Computed values

Q: What does HISS give for Zn2Ba3Sb4 in C2/m, #12 (remark: without LO-TO splitting)?
A: The maximum zone-center phonon frequency (no LO-TO splitting) is 194 cm-1.

Task: estimate the HSE06 result for Cu2ZnSiO4 in C2/m (remark: without LO-TO splitting).
Answer: maximum zone-center phonon frequency (no LO-TO splitting) 792 cm-1

Q: What does MS-B86bl give for CdPbMgO2ICl in Cm, #8?
A: The atomic volume is 24.8 Å3/atom.

Q: What does r2SCAN give for Mg2YZn4 in I4/mmm?
A: The ΔHf is -0.24 eV atom⁻¹.

Q: What does rVV10 give for Lu2BrClI4 in Pm, #6?
A: The atomic volume is 35.4 Å3/atom.

Task: estimate the MN12-SX result for alpha-GeTe in R3m (-0.5% uniaxial strain along [1-100]).
Answer: calculated band gap 1.30 eV
In experiments on unstrained GeTe (R3m), the optical gap is 0.8 eV (crystalline, approximate absorption edge, probably Burstein-shifted above the true gap).

Q: What does PBEsol give for CuAuCs4As2 in C2/m, #12 (external pressure of 6 GPa) (remark: doubtful)?
A: The direction-averaged optical dielectric constant is 9.965 and the long-wavelength index of refraction (isotropic average) is 3.157.

Task: estimate the PET-OMAD-S (machine-learned potential) result for CdBe4S5 in I-4m2, #119.
Answer: B0 85 GPa

Q: What does PBEsol give for Zn4Ca2S2TeSe3 in C2, #5 (remark: doubtful)?
A: The total (electronic + ionic) dielectric constant is 9.6.

Task: estimate the HSE06 result for Ga2AlP2As in P3m1 (+2.4% biaxial strain in the (0001) plane).
Answer: calculated direct band gap 1.907 eV

Q: What does PBEsol give for W8NbMo in P-1?
A: The minimum optical phonon frequency ω_min at the Γ point (imaginary modes negative) is 137.3 cm-1.

Q: What does HSE06 give for Sn2PbMgTe4 in P2/m, #10?
A: The calculated band gap is 0.21 eV.

Task: estimate the r²SCAN+D3(BJ) result for Sn2VS5Se in P3m1, #156.
Answer: electronic DOS in a window of about ±0.2 eV centered on the Fermi energy 0.174 states/eV per atom, near-EF spin polarization 87.17 % and maximum site-projected spin moment 1.335 Bohr magnetons

Task: estimate the PBEsol result for Ti2Pt3 in C2/m.
Answer: B0 225 GPa

Task: estimate the r2SCAN result for GaCoRe2 in F-43m, #216 (in the Mn2CoGa lattice).
Answer: minimum optical phonon frequency ω_min at the Γ point (imaginary modes negative) 176.7 cm-1

Task: estimate the PBE0 result for B3P2Sb in P3m1 (-1% biaxial strain in the (0001) plane).
Answer: calculated band gap 1.47 eV

Task: estimate the HLE17 result for CaB2C2 in I4/mcm, #140.
Answer: calculated direct band gap 1.399 eV

Q: What does HSEsol give for AlPtY in P-62m, #189?
A: The minimum optical phonon frequency ω_min at the Γ point (imaginary modes negative) is 79.96 cm-1.

Q: What does HSE06 give for GaAlB3N5 in R3m (+0.75% biaxial strain in the (0001) plane)?
A: The calculated band gap is 3.80 eV.

Q: What does PBEsol give for AlTaHf in Ima2, #46?
A: The atomic volume is 18.2 Å3/atom.

Task: estimate the PBEsol result for V3ZrB8 in P6/mmm, #191.
Answer: atomic volume 8.2 Å3/atom

Task: estimate the PBEsol result for MoTa2O8 in Cmm2, #35 (in the V2MoO8 lattice).
Answer: calculated band gap 1.53 eV

Task: estimate the r2SCAN result for Cd4SnS5 in I4/mmm (at 2 GPa).
Answer: lattice parameter a 3.884 Å, unit-cell parameter c 27.25 Å, crystallographic density Dx 5.888 g/cm^3, mean NN distance 2.689 Å, minimum distance from S to its nearest neighbors 2.672 Å and first-shell S bond distance (max.) 2.806 Å

Q: What does PBEsol give for B3 beryllium sulfide ((111) in-plane biaxial strain of +1%)?
A: The atomic volume is 14.4 Å3/atom.